{"compound": "Rb4SiTe4", "space_group": "P42/nmc", "method": "r2SCAN+rVV10", "per-axis rms displacement of Rb atoms from equilibrium at 298 K [Å]": 0.183, "per-axis rms displacement of Si atoms from equilibrium at 298 K [Å]": 0.140, "per-axis rms displacement of Te atoms from equilibrium at 298 K [Å]": 0.167}
{"compound": "Zn4Te3Se", "space_group": "P-43m", "method": "r2SCAN+rVV10", "per-axis rms displacement of Zn atoms from equilibrium at 298 K [Å]": 0.121, "per-axis rms displacement of Te atoms from equilibrium at 298 K [Å]": 0.104, "per-axis rms displacement of Se atoms from equilibrium at 298 K [Å]": 0.103}
{"compound": "SnBi6Se10", "space_group": "R-3m", "method": "r2SCAN+rVV10", "per-axis rms displacement of Bi atoms from equilibrium at 298 K [Å]": 0.113, "per-axis rms displacement of Sn atoms from equilibrium at 298 K [Å]": 0.121, "per-axis rms displacement of Se atoms from equilibrium at 298 K [Å]": 0.105}
{"compound": "RhNiAs", "space_group": "P4/nmm", "method": "DFT (r2SCAN)", "per-axis rms displacement of Ni atoms from equilibrium at 298 K [Å]": 0.073, "per-axis rms displacement of Rh atoms from equilibrium at 298 K [Å]": 0.076, "per-axis rms displacement of As atoms from equilibrium at 298 K [Å]": 0.067}